W2Mo2Se3Te5 (space group P3m1), -1% uniaxial strain along [0001] by optB88-vdW => electron effective mass 0.47 m_e